Compound  Space group  Functional  Shear modulus (Hill average) [GPa]  Young's modulus (Hill average) [GPa]  Highest zone-centre vibration of the computed cell [cm⁻¹]  Energy of mixing from ScBiO3 and GaBiO3 in the R3c structure [meV/atom]  Poisson's ratio (Hill average)  Longitudinal speed of sound in a polycrystal [km/s]
ScGaBi2O6  #146  MACE-MPA-0 (machine-learned potential)  40.86  106.7  617.9  4.479  0.305  4.337